First-principles data

formula, system, functional, remark, result
gaseous CH3CCCH2, -, ωB97M-V//ωB97X-D3(BJ), not checked against measurements, adiabatic ionization energy (AIE) 7.81 eV
gaseous CH2NH2, name: aminomethyl radical, ωB97M-V//ωB97X-D3(BJ), -, adiabatic ionization energy (AIE) 6.24 eV
gaseous ZrF, name: zirconium monofluoride, CCSD(T)//ωB97X-D3(BJ), not checked against measurements; a ground state's spin is unsure, adiabatic ionization energy (AIE) 6.90 eV; electron affinity (vertical) 0.72 eV; adiabatic electron affinity EA_ad 0.78 eV
gaseous TiF2Cl2, name: dichlorodifluorotitanium, CCSD(T)//ωB97X-D3(BJ), not checked against measurements, adiabatic ionization energy (AIE) 11.70 eV; electron affinity (vertical) 1.72 eV; adiabatic electron affinity EA_ad 2.43 eV